Calculated properties

splitting of surface-bound MoO2Br2 into adsorbed MoOBr2 and one oxygen adatom on the silicon-terminated (112) face of tetragonal MoSi2 precovered with 6.5 bromine atoms per square nanometer, 1.24 nm² cell / r²SCAN+rVV10//rev-vdW-DF2 (remark: the same calculation in rev-vdW-DF2 missed its lab check on clean surfaces' barriers; the layer has a lower arrangement that the search missed; the saddle has no imaginary mode on a rigid slab; the surface itself rearranges) / energy of the transition state relative to the gas-phase reactant -1.06 eV / energy of the transition state less that on the clean surface, both relative to the gas 2.26 eV
reaction RuCp2* → Ru(Cp)* + (Cp)* on Ru(10-15) precovered with 8.9 CO per nm², 1.69 nm² cell / RPBE//rev-vdW-DF2 (remark: the saddle has no imaginary mode on a rigid slab; any barrier to entering the layer is left out) / energy of the transition state relative to the gas-phase reactant 3.91 eV
Si2Cl6* → SiCl2SiCl3* + Cl* on F-precovered, Si-terminated Mo3Si(110) (14.8 F/nm²), periodic surface cell of 1.35 square nanometres / r²SCAN+rVV10//rev-vdW-DF2 (remark: the same calculation in rev-vdW-DF2 missed its lab check on clean surfaces' barriers; the layer has a lower arrangement that the search missed; the surface itself rearranges; counts from the reactant's rearranged layer; the top may be too high, as its layer is in a higher form than the reactant's; may include a further rebuilding of the surface; a lower path may have been missed) / energy of the transition state relative to the gas-phase reactant 1.85 eV
reaction Rh(cod)(Cp)* → Rh(cyclo[CCHCHCHCH])(cod)* + H* on Rh(211) precovered with 1.1 (Cp) per nm², 1.78 nm² cell, cod: 1,5-cyclooctadiene / r²SCAN+rVV10//rev-vdW-DF2 (remark: the same calculation in rev-vdW-DF2 missed its lab check on clean surfaces' barriers; the slab's lower magnetic state isn't used) / energy of the transition state relative to the gas-phase reactant -2.90 eV / energy of the transition state less that on the clean surface, both relative to the gas 0.48 eV
bond scission step Al(CH3)2Cl* → Al(CH3)2* + Cl* on the Al/Co-terminated (110) facet of CoAl decorated with Al adatoms at 14.3 nm⁻², 0.91 nm² cell / RPBE//rev-vdW-DF2 (remark: further bonds break past the saddle) / energy of the transition state relative to the gas-phase reactant -0.77 eV
the reaction MoO2I2* → MoO2I* + I* on Mo(110) precovered with 14.3 Al per nm², 1.12 nm² cell / RPBE//rev-vdW-DF2 / energy of the transition state relative to the gas-phase reactant -2.12 eV / energy of the transition state less that on the clean surface, both relative to the gas 1.57 eV
reaction Al(CH3)3* → Al(CH3)2* + CH3* on Al-terminated γ-TiAl(110) precovered with 8.8 Cl per nm², 1.37 nm² cell / rev-vdW-DF2 (remark: this method missed its lab check on clean surfaces' barriers; the layer has a lower arrangement that the search missed; the surface itself rearranges; counts from the reactant's rearranged layer; the search may have missed a lower arrangement of the layer; may include a further rebuilding of the surface; the layer is metastable; any barrier to entering the layer is left out) / energy of the transition state relative to the gas-phase reactant -0.34 eV
reaction Ir(MeCp)(chd)* → Ir(cyclo[C(CH2)CHCHCHCH])(chd)* + H* on Ir(100), chd: 1,3-cyclohexadiene / r²SCAN+rVV10//rev-vdW-DF2 (remark: the same calculation in rev-vdW-DF2 missed its lab check) / energy of the transition state relative to the gas-phase reactant -4.48 eV
the reaction AlH3(N(CH3)3)* → AlH2(N(CH3)3)* + H* on Al/Ni-terminated NiAl(110) precovered with 2.4 dmap per nm², 1.64 nm² cell, dmap: 1-dimethylamino-2-propoxide / rev-vdW-DF2 (remark: this method missed its lab check on clean surfaces' barriers; the layer has a lower arrangement that the search missed; any barrier to entering the layer is left out) / energy of the transition state relative to the gas-phase reactant -1.64 eV
reaction Ru(Me-amd)2(CO)2* → Ru(Me-amd)2(CO)* + CO* on Al-terminated RuAl(100) precovered with 2.5 CH3 per nm², 1.61 nm² cell, Me-amd: N,N'-dimethylacetamidinate / rev-vdW-DF2 (remark: this method missed its lab check on clean surfaces' barriers; the barrier may be far too high, as the path may not begin at the reactant's lowest pose; the saddle has no imaginary mode on a rigid slab; any barrier to entering the layer is left out; DFT didn't follow the whole path) / energy of the transition state relative to the gas-phase reactant -1.58 eV
the reaction SiCl3OC(CH3)(CHC(CH3)(O))* → SiCl2OC(CH3)(CHC(CH3)(O))* + Cl* on Co/Si-terminated CoSi2(110) / rev-vdW-DF2 (remark: this method missed its lab check; DFT didn't follow the whole path) / energy of the transition state relative to the gas-phase reactant -1.35 eV
reaction Co(tmeda)Cl2* → Co(CH3N(CH3)CH2CHN(CH3)CH3)Cl2* + H* on Co(0001), tmeda: tetramethylethylenediamine / rev-vdW-DF2 (remark: this method missed its lab check; the barrier may be far too high, as the path may not begin at the reactant's lowest pose; it probably has a faster way to split; further bonds break past the saddle) / energy of the transition state relative to the gas-phase reactant -0.42 eV